According to hybrid DFT (HSE06), MgCdZn2S4 in P3m1 (+1% biaxial strain in the (0001) plane) has a computed lowest direct bandgap of 2.649 eV.

According to DFT (PBEsol), TaAs2 in C2/m (+1.6% biaxial strain in the (010) plane) has a lowest ω_opt(Γ) (< 0 if imaginary) of 122.2 cm^-1.

At the DFT (r2SCAN) level, monoclinic Pb10S9Se in C2/m (under uniaxial strain of +4.5% in the [001] direction) shows a volume per atom of 27.4 Å^3/atom.

According to DFT (PBE), monoclinic MoSi4Zr in P2 (under uniaxial strain of -0.8% in the [001] direction) has a longest Zr–neighbour distance in the first coordination sphere of 3.322 angstrom and a mean lateral strain ε_lat of 0.160 %.